Sb2Se2Te (R-3m), biaxial ε_∥ = +1%, (0001) plane by PBE+D3(BJ) => lattice strain Δd/d_0 of the (0001) planes -1.109 %
MgCd3Cu2O6 (P3m1), biaxial ε_∥ = -0.8%, (0001) plane by r2SCAN => lattice strain Δd/d_0 of the (0001) planes 0.875 %
TiMoAlC (P-3m1), biaxial ε_∥ = +3%, (0001) plane by PBEsol => lattice strain Δd/d_0 of the (0001) planes -1.954 %
beta-GaSe (P63/mmc), +2.4% biaxial strain in the (0001) plane by PBE+D3(BJ) => lattice strain Δd/d_0 of the (0001) planes -1.344 %
delafossite CuInO2, biaxial ε_∥ = -2%, (0001) plane by PBE (remark: doubtful) => lattice strain Δd/d_0 of the (0001) planes 1.235 %
TaW3S7Se (P3m1), -3% biaxial strain in the (0001) plane by PBE+D3(BJ) => lattice strain Δd/d_0 of the (0001) planes 0.926 %
KSn4P3O12 (R3c), -2.4% biaxial strain in the (0001) plane by PBE => lattice strain Δd/d_0 of the (0001) planes 1.057 %
Mn2FeTe3 (R32), biaxial ε_∥ = -0.75%, (0001) plane by PBE => lattice strain Δd/d_0 of the (0001) planes 0.881 %